Formula & Space group & System & Method & Result \\
\hline
PtRuNi$_2$Si$_2$ & P4mm & - & DFT (LDA) & density of states within about 0.2 eV of the Fermi level 0.699 states/eV per atom \\
Ca$_3$VN$_3$ & Cmcm & - & DD-RSH-CAM & calculated smallest direct gap 2.452 eV \\
YSc$_2$InN$_4$ & P4mm & - & DFT (r2SCAN) & energy of formation -1.55 eV/atom \\
Au$_2$SiSb & R$\bar{3}$m & in the Au$_2$GeSb lattice & hybrid DFT (HSE06) & calculated band gap 0.00 eV \\